First-principles data

* Cl atom at the [1-210]-axis symmetric tilt grain boundary on the (20-21) plane of hcp Ru, solute on the Ru site 1.6 Å away from the interface plane, boundary area of 0.72 nm² per solute atom: r2SCAN (remark: this method missed its lab check) segregation energy ΔE_seg from a bulk Ru substitutional site (negative if bound) -0.53 eV
* La diffusion along the Σ5 (210)[001] symmetric tilt grain boundary in fcc Rh: PBEsol (remark: the same calculation in r2SCAN missed its lab check) total activation energy for diffusion along [001] 3.45 eV, total activation energy for diffusion along [1-20] 4.26 eV
* F at the transition state for diffusion into the Si-terminated tetragonal WSi₂(112) surface, 4 F adatoms per cell (4.8 per nm²), the least tightly bound one between its lowest-energy adsorbed and absorbed (up to 2.15 Å deep) states, the rest staying on the surface: rev-vdW-DF2 (remark: the saddle leads to a state with another adatom moved) height h of F above the top atoms of the bare surface -0.70 Å, F–Si nearest-neighbour distance 1.83 Å, F–W nearest-neighbour distance 2.25 Å, nearest-neighbor F–F distance between this atom and the rest of the layer 3.39 Å, q_Bader(F) -0.90 e
* [Ru(C₂H₃O₂)(OH)(H₂O)₄]⁰(aq), octahedral, singlet, ligand bound by 1 carboxyl O; ligand, in any protonation state: acetate: ωB97M-V/SMD//B3LYP-D4 with no outer waters q_IAO(Ru) 0.88 e, IAO charge on the ethanoate ligand -0.66 e, IAO charge per coordinated H2O (avg.) 0.12 e, q_IAO(OH ligand) -0.70 e, IAO partial charge of the most positively charged hydrogen atom 0.431 e
* ReCl₅ + Si₂H₆ → Re(SiH₃)Cl₄ + SiH₃Cl silylation transition state in the gas phase, S = 1 pathway: ωB97X-V length of the breaking Re–Cl bond 2.53 Å, Re-Cl Mayer bond order (breaking bond) 0.55, Si–Si distance of the bond being broken 2.34 Å, Mayer bond index of the cleaving Si–Si bond 0.78, distance between the Re and Si atoms of the bond being made 2.73 Å, Mayer bond index for the forming Re-Si bond 0.52
* bare Cu2O(111), reaction ZnEt2 → ZnEt* + Et* (dissociative adsorption), 1.24 nm² supercell: r2SCAN+rVV10 (remark: this method missed its lab check on barriers; the reference surface relaxed to a lower form) E(TS) − E(adsorbed reactants) 0.49 eV, energy of the transition state with respect to the infinitely separated reactants -1.42 eV, reverse activation barrier Ea,r 0.15 eV
* single molybdenum adatom on silver (111) subjected to 1.5% in-plane biaxial compression: r2SCAN+rVV10 nearest-neighbor Ag distance at the lowest-energy site 2.83 Å, height h at the preferred adsorption site, above the top atom of the clean surface 2.25 Å, QTAIM (Bader) charge at the minimum-energy site 0.38 e, absolute Hirshfeld spin moment of the adatom at its most stable site 4.68 Bohr magnetons, ΔE_hcp-fcc 0.008 eV
* amorphous In-Ga mixed oxide with a molar In-to-Ga ratio of 2:1, In atom (bonded to 6 O at 2.14 to 2.43 Å), quenched sample no. 3, free of defects: r2SCAN with semicore states (remark: such values missed their lab check, which had only other elements; a learned potential made the glass) ¹¹⁵In nuclear quadrupole coupling constant (C_Q) 188 MHz
* RhCl(CO)₂* dissociation to Rh(CO)₂* and Cl* on the Al/Rh-terminated RhAl(110) surface at a preadsorbed CH₃ coverage of 5.9 nm⁻², surface cell area 1.01 nm²: RPBE//rev-vdW-DF2 (remark: any barrier to entering the layer is left out; no saddle, as the path falls straight to the products) E_max(proposed path) − E(gas-phase reactant) -0.69 eV
* gas-phase reaction Ru(cod)(CO)₂ + CH₃OH → RuH(CH₃O)(cod)(CO)₂, cod: 1,5-cyclooctadiene: transition-state theory with Eckart tunneling on PW6B95-D3(BJ)//ωB97X-D3(BJ) (remark: the same calculation in ωB97M-V missed its lab check on rates; may be far slower at low pressure) log10 of the high-pressure-limit rate constant (cm³ molecule⁻¹ s⁻¹) at 100 °C -26.2, log10 of the high-pressure-limit rate constant (cm³ molecule⁻¹ s⁻¹) at 200 °C -24.0, log10 of the high-pressure-limit rate constant (cm³ molecule⁻¹ s⁻¹) at 300 °C -22.5, log10 of the high-pressure-limit rate constant (cm³ molecule⁻¹ s⁻¹) at 400 °C -21.4
* cubic N1 Ti1 (Fm-3m), open step (edge ∥ [11-2]) on the (111) surface (N termination), vicinal (243), 8.9 Å terraces, step height one layer, no reconstruction, lowest-energy PBEsol edge termination at mid-range μ, minimum edge CN = 3 on N, N deficit of 1 per period vs. bulk plus terraces: LDA on rescaled PBEsol geometries (remark: such dipoles came out smaller than the few measured ones) dipole moment per step-edge period μ_step (positive for a work function decrease) 2.423 D
* Si(110), with one H on each top Si atom, etch step (*Si)Si(OH)3 + H2O(g) → *SiH + Si(OH)4(g) (H2O breaking the last Si-Si back bond; once the site has reacted with 2 H2O), 1.25 nm² cell: HSE06-D3(BJ)//r2SCAN+rVV10 with a CCSD(T) cluster correction (remark: not checked against measurements) adsorption energy ΔE_ads of the unreacted species (more negative = more strongly bound) -0.44 eV
* Al1 N1, Mn atom occupying an Al lattice site (MnAl), charge +2, spin 1, about C3v symmetry, nucleus: Al with 4 N at 1.89 Å, 5.02 Å from the atom with the most spin: DD-PBE0 on HSE06 geometries e²qQ/h of ²⁷Al -0.16 MHz, local spin population from Voronoi analysis 0.000 electrons
* non-crystalline In–Ga–Zn oxide with [In]:[Ga]:[Zn] = 2:2:1, O atom (neighbours Ga at 1.84 Å (which has 4 O), In at 2.11 Å (5 O), In at 2.22 Å (5 O)), no defects, quench #6, broadening = 1 eV, energy calibrated to expt. ZnO peak: LAK with a full core hole on r2SCAN geometries (remark: such values missed their lab check; a learned potential made the glass) O K-edge absorption onset at a cross section of 0.25 Mb 531.66 eV, O K-edge XAS centroid (528–548 eV) 538.19 eV, oxygen K-edge absorption peak energy (1st of 3 peaks) 533.9 eV, energy position of oxygen K-edge XANES peak 2 of 3 537.6 eV, O K-edge photoabsorption peak location (no. 3 of 3) 544.2 eV
* α-quartz SiO2 (P3221), Ge on Si's site next to Zr on Si's site, charge -1, spin 1/2, about C1 symmetry, nucleus: O with 1 Si at 1.59 Å and 1 Ge at 1.81 Å, 1.81 Å from the atom with the most spin: HSE06 (remark: a lower, rearranged state exists) Fermi contact hyperfine coupling a_iso of ¹⁷O -50.8 MHz, ¹⁷O dipolar hyperfine coupling T (A∥ = a_iso + 2T) -7.09 MHz, oxygen-17 quadrupole coupling constant (QCC) -5.35 MHz, EFG asymmetry (Vxx − Vyy)/Vzz 0.46, local spin population from Voronoi analysis 0.045 electrons, integrated s spin density inside the atomic PAW sphere 0.006 electrons
* Zr(CH3O)(MeCp) adsorbed on Si-terminated ZrSi2(021) (axes c < a < b): r2SCAN+rVV10//rev-vdW-DF2 (remark: the same calculation in rev-vdW-DF2 missed its lab check) E_f (vs. Zr(s), CH₄(g), H₂O(g), H₂(g)) 3.55 eV
* orthorhombic C1 N4 Si2 (Aea2), Pd atom occupying a Si lattice site (PdSi): HSE06 (remark: less sure for a partly filled d or f shell; the carriers may be the host's own; a charge may not be stable; the host's gap may be too narrow) (3-/2-) thermodynamic transition level above the valence band edge 4.59 eV, (3-/2-) thermodynamic transition level below the conduction band edge 1.19 eV
* HfZrO4 (Pc), Sr on Hf's site, net spin 1 μB at charge -1 and 0 μB at charge -2: HISS (remark: one charge is never the lowest (negative U); such values missed their lab check) luminescence band width at 0 K for capture of an electron by the defect with charge -1 0.66 eV
* cubic Be1 Cu1 (Pm-3m), cleavage along the (111) plane, stepped cleavage surface, 3.78 Å × 6.54 Å surface cell: PBEsol on rescaled r2SCAN geometries (remark: not checked against measurements) work of cleavage into two relaxed surfaces with the energetically most favourable structure found at the r2SCAN level 4.68 J/m2
* reaction Hf(N(CH3)2)2(Cp)* → Hf(N(CH3)2)2* + (Cp)* on Si-terminated HfSi(210) (axes b < c < a): RPBE//rev-vdW-DF2 (remark: DFT didn't follow the whole path) activation energy from the adsorbed reactant 1.26 eV
* monoclinic HfO2 (P21/c), N on O's site next to Ti on Hf's site, charge 0, spin 1/2, on the O site with 3 Hf at a mean 2.08 Å, about C1 symmetry, nucleus: O with 1 Ti at 1.87 Å and 2 Hf at 2.12 to 2.19 Å, 2.65 Å from the atom with the most spin: PBEsol on HSE06 geometries (remark: this charge is never the stable one) Fermi contact hyperfine coupling a_iso of ¹⁷O -10.4 MHz, ¹⁷O dipolar hyperfine coupling T (A∥ = a_iso + 2T) -12.1 MHz, oxygen-17 quadrupole coupling constant (QCC) -1.20 MHz, local spin population from Voronoi analysis 0.078 electrons
* P-doped rutile TiO₂ (4 P on Ti sites and 1 Ti vacancy per 16 formula units), lowest-energy configuration found, zero stress, space group P1: HSE06 on r2SCAN+rVV10 geometries (remark: not checked against measurements; the rutile cell can't hold a distortion that may lower it) calculated energy band gap 3.92 eV
* the reaction SiH3Cl* → SiH3* + Cl* on Si-terminated TaSi2(10-12) precovered with 3.9 N(CH3)2 per nm², 1.53 nm² cell: harmonic transition-state theory on r2SCAN+rVV10//rev-vdW-DF2 (remark: the same calculation in rev-vdW-DF2 missed its lab check on clean surfaces' barriers; a pose with a barely broken bond is lower; an adsorbed state may be short-lived; the layer rearranges into a higher form than its reference, and a lower one may exist) log10 kf(200 °C) in s⁻¹ 0.6, log10 kf(300 °C) in s⁻¹ 2.4, log10 kf(400 °C) in s⁻¹ 3.6
* amorphous In-Zn mixed oxide with a molar In-to-Zn ratio of 5:1, O atom (bonded to 4 In; 3.06 Å from the defect) at interstitial H (charge -1; as H on metal; nearest metals In at 1.8 Å, In at 2.3 Å, In at 2.4 Å, In at 3.6 Å and In at 3.7 Å): LAK on r2SCAN geometries (remark: such values missed their lab check; a learned potential made the glass; usually not the lowest form at this charge; includes a lasting rearrangement of the glass) electric quadrupole coupling constant C_Q of the O-17 nucleus 1.84 MHz
* reaction Al(CH3CH(CH2)CH3)(Cp)* → Al(Cp)* + CH3CH(CH2)CH3* on Al/Cu-terminated η2-CuAl(001) (axes b < c < a): r2SCAN+rVV10//rev-vdW-DF2 (remark: this method puts whole depositions too far uphill) ΔrE for separately adsorbed species 0.06 eV
* the reaction Ru(C6H6)(chd)* → Ru(cyclo[CCHCHCHCHCH])(chd)* + H* on Al-terminated RuAl(100) precovered with 1.9 CH3CH(CH2)CH3 per nm², 1.61 nm² cell, chd: 1,3-cyclohexadiene: rev-vdW-DF2 (remark: the barrier may be too low, as DFT didn't follow the whole path) length of the breaking C-H bond in the transition state 1.54 Å, imaginary frequency of the transition state (magnitude, rigid slab) 749 cm^-1, transition-state net Bader charge of the adsorbate -1.50 e, zero-point energy correction to the forward activation energy -0.11 eV
* elementary step SiHI₃(ads) → SiHI₂(ads) + I(ads) on PF₃-precovered (2.9 nm⁻²) δ-Ni₂Si(100) with Ni termination, indexed in the b < a < c setting, surface cell area 1.05 nm²: RPBE//rev-vdW-DF2 (remark: the layer rearranges into a higher form than its reference, and a lower one may exist) activation barrier for the back reaction starting from separately adsorbed products 1.17 eV, apparent activation barrier, referenced to the gas-phase reactant 0.02 eV
* V_O near the interface of orthorhombic HfO₂ with its (100) face on amorphous SiO₂, d = 3.0 Å from interface 1 into a-SiO₂, local coordination 2 × Si: HSE06 (remark: one site in one model) integrated spin density in charge state +2 0.00 Bohr magnetons, shortest distance between Si atoms on opposite sides of the vacancy, charge state +2 4.62 Å
* amorphous Ga-Zn mixed oxide with a molar Ga-to-Zn ratio of 1:2, Zn atom (bonded to 4 O; 3.07 Å from the defect) at an O vacancy holding two H (charge 0; as two H on metals; the missing O was bonded to 1 Ga and 3 Zn; nearest metals Ga at 1.8 Å, Zn at 2.1 Å, Zn at 2.2 Å, Zn at 3.1 Å and Zn at 3.2 Å): r2SCAN (remark: not checked against measurements; a learned potential made the glass; includes a lasting rearrangement of the glass; with the core hole its sign may differ) Zn 1s binding energy shift without final-state effects, relative to the Zn average in the defect-free film 0.34 eV, ΔEB(Zn 1s, initial state) with respect to the same site in the defect-free cell 0.29 eV
* one N atom replacing one O atom in amorphous Ga-Zn oxide (Ga:Zn atomic ratio 2:1), on a threefold-coordinated O site with Ga (1.83, 1.84 Å) and Zn (2.02 Å) neighbors in the pristine host: r2SCAN (remark: a learned potential made the glass; not checked against measurements, and a related check on crystals missed; one site in one model) energy of reaction of ½N₂ with the oxygen vacancy of charge 0 to give a filled site of charge -1 (Fermi level at the bottom of the conduction band, negative if energetically favourable) 0.18 eV, energy of reaction of ½N₂ with the oxygen vacancy of charge +2 to give a filled site of charge -1 (Fermi level at the bottom of the conduction band, negative if energetically favourable) -0.70 eV
* vacancy-compensated Gd-doped Pca2₁ HfO₂, Gd on 6.25% of cation sites and vacancies on 1.56% of O sites, (001) epitaxial film, biaxial strain of +2%, alloy modelled by one Hf₃₀Gd₂O₆₃ SQS, spatially uniform switching by oxygen transit through the metal planes, via Pbcm: r2SCAN (remark: the same calculation in r2SCAN+rVV10 missed its lab check; real films switch at far lower fields) homogeneous-switching coercive field from the path's steepest slope, forward 18.4 MV/cm, theoretical intrinsic coercivity from the steepest slope of the polarization-reversal path, backward 18.2 MV/cm
* product complex of the gas-phase protonolysis Sb(N(CH₃)₂)3 + N₂H₄ → Sb(N(CH₃)₂)2(NH₂NH) + HN(CH₃)₂, singlet spin state: ωB97X-D3(BJ) H–N separation for the bond created by the reaction 1.01 Å, Mayer bond order of the new H–N bond made by the reaction 0.96